Within HSE06, tantalum on the aluminum site in luzonite Ga0.75Al0.25As (ordered alloy) is found to have a zero phonon line (electron capture at charge +1) of 0.99 eV, a relaxation energy (electron capture at charge +1) of 0.10 eV, an emission peak if radiative (electron capture at charge +1) of 0.89 eV and an emission width at 300 K (electron capture at charge +1) of 0.17 eV. Tantalum on the aluminum site in ordered In0.5Al0.5P in P-4m2 was studied in HSE06, where its zero phonon line (electron capture at charge +1) equals 1.17 eV, its relaxation energy (electron capture at charge +1) equals 0.13 eV, its emission peak if radiative (electron capture at charge +1) equals 1.04 eV and its emission width at 300 K (electron capture at charge +1) equals 0.19 eV.